Computed values

rhombohedral HfTaP3O12 (space group R3c) by r²SCAN (remark: signs depend on the cell's orientation) → electro-optic coefficient r33 1.36 pm/V, electro-optic coefficient r22 -0.64 pm/V, electro-optic coefficient r13 -0.47 pm/V, electro-optic coefficient r51 -0.10 pm/V
tetragonal CdCu2SiS4 (space group I-42m) by r²SCAN (remark: signs depend on the cell's orientation) → electro-optic coefficient r41 1.36 pm/V, electro-optic coefficient r63 0.93 pm/V
8H-zinc sulphide (space group P63mc) by r²SCAN (remark: signs depend on the cell's orientation) → electro-optic coefficient r33 -2.07 pm/V, electro-optic coefficient r13 1.01 pm/V, electro-optic coefficient r51 1.00 pm/V
Mg3MoN4 (space group Pmn21) by r²SCAN (remark: signs depend on the cell's orientation) → electro-optic coefficient r13 -0.88 pm/V, electro-optic coefficient r51 -0.80 pm/V, electro-optic coefficient r42 -0.56 pm/V, electro-optic coefficient r23 -0.55 pm/V, electro-optic coefficient r33 -0.40 pm/V
chalcopyrite BeGeP2 by r²SCAN (remark: signs depend on the cell's orientation) → electro-optic coefficient r63 -1.09 pm/V, electro-optic coefficient r41 -1.00 pm/V
trigonal Na2PtF6 (sodium hexafluoroplatinate) (space group P321) by r²SCAN (remark: signs depend on the cell's orientation) → electro-optic coefficient r41 -0.64 pm/V, electro-optic coefficient r11 0.12 pm/V
monoclinic Ga2Cu2TeS3 (space group C2) by r²SCAN (remark: signs depend on the cell's orientation) → electro-optic coefficient r12 -1.06 pm/V, electro-optic coefficient r61 -0.20 pm/V
Li2BeSiO4 (space group C2221) by r²SCAN (remark: signs depend on the cell's orientation) → electro-optic coefficient r63 -0.14 pm/V, electro-optic coefficient r52 -0.13 pm/V, electro-optic coefficient r41 -0.04 pm/V
orthorhombic TaZn2N3 (space group Cmc21) by r²SCAN (remark: signs depend on the cell's orientation) → electro-optic coefficient r33 -3.39 pm/V, electro-optic coefficient r42 1.53 pm/V, electro-optic coefficient r51 1.37 pm/V, electro-optic coefficient r23 1.19 pm/V, electro-optic coefficient r13 0.92 pm/V
monoclinic Cu2B2Se3S (space group C2) by r²SCAN (remark: signs depend on the cell's orientation) → electro-optic coefficient r41 -0.18 pm/V, electro-optic coefficient r22 0.15 pm/V
orthorhombic La4O4SeS2 (space group Amm2) by r²SCAN (remark: signs depend on the cell's orientation) → electro-optic coefficient r13 2.48 pm/V, electro-optic coefficient r33 1.76 pm/V, electro-optic coefficient r51 0.98 pm/V, electro-optic coefficient r23 -0.17 pm/V, electro-optic coefficient r42 -0.04 pm/V
triclinic Ta3Bi7O18 (space group P1) by r²SCAN (remark: signs depend on the cell's orientation) → electro-optic coefficient r13 -0.51 pm/V, electro-optic coefficient r53 -0.51 pm/V, electro-optic coefficient r52 0.45 pm/V, electro-optic coefficient r21 -0.20 pm/V, electro-optic coefficient r51 0.12 pm/V, electro-optic coefficient r32 -0.08 pm/V